LiSTl (No. 156), shear strain of +3.38% between the [0001] and [11̄00] directions | r2SCAN | softest optical mode frequency at q = 0 (negative if unstable): 99.57 cm^-1 | average electronic part of the relative permittivity: 5.908 | directionally averaged long-wavelength refractive index: 2.431
NbV (No. 227), cell parameters taken from TaNb | PBEsol | mean NN distance: 2.838 Å | average V-site bond length (8 nearest neighbors): 2.838 Å
Ag3CuNi2Sn2 (Amm2) | MS-PBEl | average DOS within approximately ±0.2 eV of the Fermi level: 0.459 states/eV per atom
LiTlSSe (Cc) | PBEsol | θ_D from elastic constants: 176.2 K
InY₂Zn (No. 123) | PBEsol | formation energy per atom: -0.47 eV/atom
ordered Al₀.₄In₀.₂Ga₀.₄As (No. 8) | PET-OMAD-S (machine-learned potential) | K_0: 62 GPa
CrCu3TeSe3 (R3m) | MACE-MPA-0 (machine-learned potential) | formation energy per atom: -0.26 eV/atom
LuHfZr2 (Cmmm), on the lattice of ScHfZr2 | optB86b-vdW | average DOS within approximately ±0.2 eV of the Fermi level: 1.357 states/eV per atom | average Fermi velocity: 4.069 10⁵ m/s
Cu₃InO₆Y₂ (No. 12) | SOGGA | average electronic part of the relative permittivity: 5.251 | directionally averaged long-wavelength refractive index: 2.292
S₅V₂ (No. 11), (001) biaxial strain, ε_∥ = +1%, ε_⊥ = 0 | r2SCAN+D3(BJ) | mean NN distance: 2.154 Å | minimum distance from V to its nearest neighbors: 2.026 Å | longest V bond length in the first coordination shell: 2.656 Å
ScGaSe2Te (Imm2) | PBEsol | average DOS within approximately ±0.4 eV of the Fermi level: 0.302 states/eV per atom | mixing energy relative to Sc₂Se₂Te and Ga₂Se₂Te in the Immm structure: 74.67 meV per atom
AlC₂MgTi₄ (No. 187) | r2SCAN | average DOS within approximately ±0.2 eV of the Fermi level: 0.537 states/eV per atom
Ag₄Pd₂Pt₃ (No. 42) | r2SCAN | average DOS within approximately ±0.4 eV of the Fermi level: 0.675 states/eV per atom | maximum zone-centre phonon frequency ω_max of the modelled cell: 179.5 cm^-1 | mixing energy relative to Pd₅Ag₄ and Pt₅Ag₄ in the I4/mmm structure: 4.144 meV per atom
CdMg₂S₂Se (No. 160), under an applied pressure of 8 GPa | PET-OMat-S+D3(BJ) (machine-learned potential) (remark: without LO-TO splitting) | top zone-centre optical mode: 406 cm^-1
Al₄AuZn (No. 141), cell parameters taken from NiZnAl₄ | r2SCAN+rVV10 | average DOS within approximately ±0.4 eV of the Fermi level: 0.196 states/eV per atom
MgSc2In (P4/mmm) | LDA | average DOS within approximately ±0.2 eV of the Fermi level: 0.913 states/eV per atom | average Fermi velocity: 2.626 10⁵ m/s